With DFT (r2SCAN), we obtain for WGaSi (P-1, triclinic) (ISPIN = 1) a formation energy of -0.13 eV per atom.
Calculations on MoMn2Co3B3 (Pmma, orthorhombic) with DFT (r2SCAN) yield a formation energy of -0.33 eV per atom.
Calculations on BeThN2 (I-42d, tetragonal) with DFT (r2SCAN) yield a formation energy of -1.13 eV per atom.
Calculations on CoSc2VN4 (P-1, triclinic) with hybrid DFT (HSE06) yield a formation energy of -1.26 eV per atom.
With DFT (r2SCAN), we obtain for Fe2Ga2Ge3 (Pnma, orthorhombic) a formation energy of 0.03 eV per atom.
With r²SCAN+rVV10, we obtain for BiSb2S5 (Imm2, orthorhombic) a formation energy of -0.33 eV per atom.
Calculations on Ca2Cu5N3 (Pmm2, orthorhombic) with DFT (r2SCAN) yield a formation energy of -0.35 eV per atom.
With r²SCAN+rVV10, we obtain for ScC3N5 (P1, triclinic) a formation energy of -0.51 eV per atom.